{"formula": "La3CuO6", "sg": "Cmc21", "case": "neutral O vacancy (site 4 of 4), 40-atom cell, from the pure elements", "xc": "MACE-MPA-0 (machine-learned potential)", "defect formation energy [eV]": 1.77}
{"formula": "Ge₃Si₇", "sg": "I4̄m2", "case": "neutral silicon vacancy (VSi) (site 2 of 4), Si-rich environment, 50 atoms per supercell", "xc": "PET-OMat-S (machine-learned potential)", "defect formation energy [eV]": 3.58}
{"formula": "Zn6S3Se2Te", "sg": "P3m1", "case": "neutral Zn vacancy (site 6 of 6), 36-atom cell, from the pure elements", "xc": "LDA", "remark": "doubtful: it includes the strain energy of another functional's geometry", "defect formation energy [eV]": 3.47}
{"formula": "Hf₅Ta₂C₇", "sg": "P1̄", "case": "neutral carbon vacancy (VC) (next to 3 Hf and 3 Ta), 28-atom supercell, elemental reference states", "xc": "rev-vdW-DF2", "remark": "doubtful: it includes the strain energy of another functional's geometry", "defect formation energy [eV]": 1.57}
{"formula": "BaSc₂HfO₆", "sg": "Pmc2₁", "case": "neutral scandium vacancy (VSc), 40-atom supercell, elemental reference states", "xc": "r²SCAN", "defect formation energy [eV]": 12.86}
{"formula": "RbAuS2O8", "sg": "P-1", "case": "neutral O vacancy (site 1 of 4), 36-atom cell, from the pure elements", "xc": "r²SCAN", "defect formation energy [eV]": 1.43}
{"formula": "CaZn2Sn2", "sg": "P4/nmm", "case": "neutral Zn vacancy (5-fold site), 30-atom cell, from the pure elements", "xc": "HSE06", "remark": "doubtful: it includes the strain energy of another functional's geometry", "defect formation energy [eV]": -0.04}
{"formula": "CdSnCl₆", "sg": "R3̄", "case": "neutral interstitial cadmium (Cdᵢ), 32-atom supercell, elemental reference states", "xc": "PBEsol", "defect formation energy [eV]": -0.52}
{"formula": "Sn₃PtS₅Te₃", "sg": "Cm", "case": "neutral oxygen in an interstitial position (Oᵢ), 24-atom supercell, elemental reference states", "xc": "N12", "remark": "doubtful: it includes the strain energy of another functional's geometry", "defect formation energy [eV]": -1.28}
{"formula": "Ti₂Pt₃Ni₃", "sg": "Pmmm", "case": "neutral antisite platinum on the titanium sublattice (PtTi), 32-atom supercell, elemental reference states", "xc": "PET-OMat-S (machine-learned potential)", "defect formation energy [eV]": 2.33}
{"formula": "Fe₃GaSn₂", "sg": "P6/mmm", "case": "neutral antisite gallium on the iron sublattice (GaFe), 36-atom supercell, elemental reference states", "xc": "r²SCAN", "defect formation energy [eV]": 1.09}
{"formula": "TiNiZnIn", "sg": "F4̄3m", "case": "neutral antisite titanium on the nickel sublattice (TiNi), 32-atom supercell, elemental reference states", "xc": "r²SCAN", "defect formation energy [eV]": 0.89}
{"formula": "Ta₂V₃Ni", "sg": "R3̄m", "case": "neutral tantalum vacancy (Vac_Ta), 24-atom supercell, elemental reference states", "xc": "r2SCAN-L", "remark": "doubtful: it includes the strain energy of another functional's geometry", "defect formation energy [eV]": 4.18}
{"formula": "MgBi₄O₈", "sg": "P1̄", "case": "neutral bismuth vacancy (VBi) (site 1 of 3), 26-atom supercell, elemental reference states", "xc": "mBEEF", "remark": "doubtful: it includes the strain energy of another functional's geometry", "defect formation energy [eV]": 5.59}
{"formula": "Ba2SiS4", "sg": "P21/m", "case": "neutral Li interstitial, 28-atom cell, from the pure elements", "xc": "PBEsol", "defect formation energy [eV]": 0.60}
{"formula": "CuCoNiS₄", "sg": "Imma", "case": "neutral sulfur vacancy (VS) (next to 2 Co, 1 Cu and 1 Ni), 28-atom supercell, elemental reference states", "xc": "MACE-MPA-0 (machine-learned potential)", "defect formation energy [eV]": 1.48}
{"formula": "Zn₂GeSiN₄", "sg": "I4̄2m", "case": "neutral antisite silicon on the germanium sublattice (SiGe), 40-atom supercell, elemental reference states", "xc": "PBEsol", "defect formation energy [eV]": -2.12}
{"formula": "In₈Te₃Se₄S", "sg": "P3m1", "case": "neutral tellurium vacancy (VTe) (site 3 of 3), 48-atom supercell, elemental reference states", "xc": "HSE06+D3(BJ)", "remark": "doubtful: it includes the strain energy of another functional's geometry", "defect formation energy [eV]": 2.12}
{"formula": "Hf₇TiC₆N₂", "sg": "Cm", "case": "neutral antisite carbon on the nitrogen sublattice (CN) (site 2 of 2), 32-atom supercell, elemental reference states", "xc": "WC", "remark": "doubtful: it includes the strain energy of another functional's geometry", "defect formation energy [eV]": 2.31}
{"formula": "ScGa₃Al₂N₆", "sg": "P4̄m2", "case": "neutral nitrogen vacancy (VN) (site 2 of 3), 48-atom supercell, elemental reference states", "xc": "r²SCAN", "defect formation energy [eV]": 5.00}
{"formula": "Sn₃Ge₇Si₂", "sg": "C2", "case": "neutral antisite germanium on the silicon sublattice (GeSi), 36-atom supercell, elemental reference states", "xc": "SCAN", "remark": "doubtful: it includes the strain energy of another functional's geometry", "defect formation energy [eV]": -0.15}
{"formula": "Ca3Mg2Ag", "sg": "P4/mmm", "case": "neutral Mg-on-Ag antisite, 24-atom cell, from the pure elements", "xc": "PET-OMat-S (machine-learned potential)", "defect formation energy [eV]": 0.60}
{"formula": "V₄AuCuC₂", "sg": "P6̄m2", "case": "neutral vanadium vacancy (Vac_V) (site 1 of 2), 32-atom supercell, elemental reference states", "xc": "MACE-MPA-0 (machine-learned potential)", "defect formation energy [eV]": 2.98}
{"formula": "Cu₂Ti₃O₈", "sg": "C2/m", "case": "neutral lithium in an interstitial position (Liᵢ), 26-atom supercell, elemental reference states", "xc": "GAM", "remark": "not the ground state; doubtful: it includes the strain energy of another functional's geometry", "defect formation energy [eV]": -2.95}
{"formula": "Y₄Se₃S", "sg": "Pm3̄m", "case": "neutral antisite sulfur on the selenium sublattice (SSe), 32-atom supercell, elemental reference states", "xc": "r²SCAN", "defect formation energy [eV]": -0.58}
{"formula": "HfTaNbC3", "sg": "P4mm", "case": "neutral Hf vacancy (site 1 of 2), 48-atom cell, from the pure elements", "xc": "r²SCAN", "defect formation energy [eV]": 7.05}
{"formula": "InCu₃O₂", "sg": "Ibam", "case": "neutral copper vacancy (VCu) (site 1 of 2), 36-atom supercell, elemental reference states", "xc": "PET-MAD-S 1.6 (machine-learned potential)", "defect formation energy [eV]": 0.10}
{"formula": "Sc₄IrNi₂Zn", "sg": "R3̄m", "case": "neutral antisite zinc on the iridium sublattice (ZnIr), 32-atom supercell, elemental reference states", "xc": "PET-OMat-S (machine-learned potential)", "defect formation energy [eV]": 1.61}
{"formula": "FeCo₂PdNi₄", "sg": "P4̄m2", "case": "neutral antisite iron on the nickel sublattice (FeNi) (next to 4 Co, 4 Ni and 4 Pd), 32-atom supercell, elemental reference states", "xc": "BEEF-vdW", "remark": "doubtful: it includes the strain energy of another functional's geometry", "defect formation energy [eV]": -0.23}
{"formula": "CsSnGaF6", "sg": "P1", "case": "neutral Ga interstitial, 27-atom cell, from the pure elements", "xc": "SevenNet-0 (machine-learned potential)", "defect formation energy [eV]": 1.03}
{"formula": "Co₅Ni₂Al₇", "sg": "C2/m", "case": "neutral antisite cobalt on the nickel sublattice (CoNi), 28-atom supercell, elemental reference states", "xc": "PBEsol", "defect formation energy [eV]": 0.03}
{"formula": "BaSrGeO₄", "sg": "P2₁/m", "case": "neutral interstitial oxygen (Oᵢ), 28-atom supercell, elemental reference states", "xc": "r2SCAN+rVV10", "defect formation energy [eV]": 0.71}